Simulation summary

ScTiAl [No. 194] | DFT (r2SCAN) | average Bader volume per Sc atom: 12.7 Å^3 | average Bader volume per Ti atom: 16.7 Å^3 | average Bader volume per Al atom: 27.4 Å^3
CsCdZnCl₅ [No. 15] | r2SCAN+rVV10 | effective mass of holes at 3° to the c-axis: 1.9 m0 | hole effective mass mh* at 3° from the (100) normal: 8.2 m0 | mh* along b: 18 m0
C₁₂H₁₆Cl₄N₂Pd [No. 12] | r2SCAN+rVV10 | 2p orbital population per N atom (occupied states): 3.4 | barycentre of the filled part of the N 2p band referenced to the valence band edge Ev: -7.27 eV | 1s orbital population per H atom (occupied states): 0.6 | barycentre of the filled part of the H 1s band referenced to the valence band edge Ev: -6.23 eV | 4d orbital population per Pd atom (occupied states): 8.8 | barycentre of the filled part of the Pd 4d band referenced to the valence band edge Ev: -1.29 eV
MgInAlS₄ [No. 82] | DFT (r2SCAN) | compression modulus: 39 GPa
Ni₆Rh₂Pt [No. 12] | DFT (r2SCAN) | magnetic moment per atom: 0.8 μ_B/atom
K₂Zn₂Te₂S [No. 12] | r2SCAN+rVV10 shifted to the HSE06 gap | theoretical energy difference ΔE (absorption onset minus band gap): 0.25 eV | direct absorption edge (α = 10 μm⁻¹): 3.49 eV | α_dir(589 nm): 0.00 per μm | ideal solar cell efficiency η (thickness L = 0.5 μm, direct absorption): 7.8 %
PbPtCl₆ [No. 166] | r2SCAN+rVV10 | EFG tensor eigenvalue Vzz for Pb: -20.7 ×10²¹ V/m² | asymmetry parameter of the electric field gradient at Pb: 0.00 | EFG tensor eigenvalue Vzz for Cl: 25.7 ×10²¹ V/m² | asymmetry parameter of the electric field gradient at Cl: 0.43 | absolute value of the nuclear quadrupole coupling constant of chlorine: 50.8 MHz | max. NQR freq. (Cl): 26.2 MHz
La6As2P3Se [C2/m] | r2SCAN+rVV10 | interband imaginary permittivity ε″ at 3 eV: 7.2 | interband imaginary permittivity ε″ at 5 eV: 7.8